Computed values

We ran DFT-r2SCAN on IrRhYSi2 (space group I-4m2, no. 119) and found that its Y 4d projected DOS at the Fermi level (states/eV per Y atom) is 0.63, its Rh 4d projected DOS at the Fermi level (states/eV per Rh atom) is 0.32, its Ir 5d projected DOS at the Fermi level (states/eV per Ir atom) is 0.33 and its Si 3p projected DOS at the Fermi level (states/eV per Si atom) is 0.21. When CoNbB2 (space group Pnma, no. 62) is calculated with r2SCAN+SOC, the Co orbital moment for magnetization along the b axis is 0.036 μ_B and the orbital magnetic moment of cobalt with spins along c is 0.048 μ_B. When Ba2LaFeO5 (space group P21/c) is calculated with r2SCAN+U, the Fe–O nearest-neighbor distance is 1.87 Å, the La–O nearest-neighbor distance is 2.35 Å and the Ba–O nearest-neighbor distance is 2.66 Å. When WLiNaS4 (space group Cmcm, no. 63) is calculated with DFT-HSE06, the computed band-gap energy is 2.38 eV.